First-principles data

Task: estimate the PET-MAD-S 1.6 (machine-learned potential) result for cubic CdHg3Se4 (#215) (under biaxial strain of -0.5% in the (001) plane).
Answer: V/N 29 Å^3/atom

Q: What does SevenNet-0 (machine-learned potential) give for tetragonal erbium niobate (#119) (under biaxial strain of +1.5% in the (001) plane)?
A: The V/N is 15 Å^3/atom.

Q: What does SevenNet-l3i5+D3(BJ) (machine-learned potential) give for monoclinic Cs3BrI2 (#12) (under biaxial strain of +1% in the (010) plane)?
A: The V/N is 46 Å^3/atom.

Q: What does PBE give for hexagonal Tb5CoBi3 (#193)?
A: The V/N is 27 Å^3/atom.